When β-chromium oxyhydroxide in Pmn21 is calculated with r²SCAN+U, the average net Bader charge per Cr atom is 1.89 e, the average net Bader charge per O atom is -1.26 e and the average net Bader charge per H atom is 0.63 e.

When orthorhombic ordered Hf0.75Zr0.25 in Imm2 is calculated with r²SCAN, the average net Bader charge per Hf atom is -0.16 e and the average net Bader charge per Zr atom is 0.47 e.